Calculated properties

Na5Tm4Si4O16F (I-4) was studied in HSE06, where its ε∞ equals 2.87, its index of refraction (n) equals 1.69, its birefringence magnitude equals 0.013, its reflectance in the transparent region below the gap equals 0.066 and its electronic dipole polarizability equals 31.9 Å³ per formula unit.

BaCrO4 (P21/c) was studied in HSE06, where its ε∞ equals 3.22, its index of refraction (n) equals 1.79, its birefringence magnitude equals 0.078, its reflectance in the transparent region below the gap equals 0.081 and its electronic dipole polarizability equals 9.87 Å³ per formula unit. When BaCrO4 (hashemite, Pnma) is measured, the refractive index is 1.96 (at 589 nm, orthorhombic).

Sr2CrNbO6 (C2/m) was studied in HSE06, where its ε∞ equals 4.70, its index of refraction (n) equals 2.17, its birefringence magnitude equals 0.010, its reflectance in the transparent region below the gap equals 0.136 and its electronic dipole polarizability equals 16.2 Å³ per formula unit.

Within r2SCAN, ferroelectric Sn2P2S6 is found to have an ε∞ of 6.51, a lattice contribution to the permittivity ε_latt of 17.3, an index of refraction (n) of 2.55, a birefringence magnitude of 0.167, a reflectance in the transparent region below the gap of 0.191 and an electronic dipole polarizability of 38.1 Å³ per formula unit. Experimentally, it has a refractive index of 2.8 (single crystal, at 1313 nm).

Within r2SCAN, YScO3 (Ibca) is found to have an ε∞ of 4.02, a lattice contribution to the permittivity ε_latt of 12.0, an index of refraction (n) of 2.00, a birefringence magnitude of 0.013, a reflectance in the transparent region below the gap of 0.112 and an electronic dipole polarizability of 8.01 Å³ per formula unit.

Within r2SCAN and r2SCAN+rVV10, Ba2Cu2Te2S (C2/m) is found to have an ε∞ of 7.86, a lattice contribution to the permittivity ε_latt of 7.18, an index of refraction (n) of 2.80, a birefringence magnitude of 0.127, a reflectance in the transparent region below the gap of 0.225 and an electronic dipole polarizability of 31.6 Å³ per formula unit.

Within r2SCAN and HSE06, Sr2CaIrO6 (I4/m) (remark: has imaginary modes) is found to have an ε∞ of 4.84, an index of refraction (n) of 2.20, a birefringence magnitude of 0.009, a reflectance in the transparent region below the gap of 0.140, an electronic dipole polarizability of 18.4 Å³ per formula unit and a maximum polar LO phonon wavenumber of 762 1/cm.

TlSc(SO4)2 (P-3m1) was studied in HSE06, where its ε∞ equals 2.65, its index of refraction (n) equals 1.63, its birefringence magnitude equals 0.013, its reflectance in the transparent region below the gap equals 0.057 and its electronic dipole polarizability equals 16.2 Å³ per formula unit.